Calculated properties

Q: What does GGA-PBEsol give for SrMgAg2In2 in P-3m1 (+3% shear strain between [1-100] and [0001])?
A: The lowest optical phonon at the zone centre (negative if imaginary) is 50.97 cm⁻¹.

Q: What does HSE give for CaMnSi2O6 in R-3 (-3% uniaxial strain along [11-20], other dimensions held)?
A: The lowest optical phonon at the zone centre (negative if imaginary) is 127.9 cm⁻¹.